Simulation summary

With optB88-vdW, we obtain for Ga₃PAsBi in Imm2 an average volume per atom of 25.5 A^3/atom.
With GGA-PBEsol, we obtain for Y₂PTe in C2/m an average volume per atom of 24.9 A^3/atom.